Calculations on Dy3Mn3Ga2Si (dysprosium manganese gallium silicide) (space group P-62m, #189) with r2SCAN (remark: 4f moments left out) yield a log moment slope with log volume of 0.51 and a hydrostatic bulk modulus of 77.9 GPa.
Calculations on VPt6Ag intermetallic (space group P4/mmm, #123) with r2SCAN yield a log moment slope with log volume of 3.70 and a hydrostatic bulk modulus of 237 GPa.
Calculations on Ta2Fe intermetallic (space group I4/mmm, #139) with r2SCAN yield a log moment slope with log volume of 2.17 and a hydrostatic bulk modulus of 207 GPa.
With r2SCAN, we obtain for SrMnFeAs2 (space group I-4m2) a log moment slope with log volume of 0.47 and a hydrostatic bulk modulus of 55.9 GPa.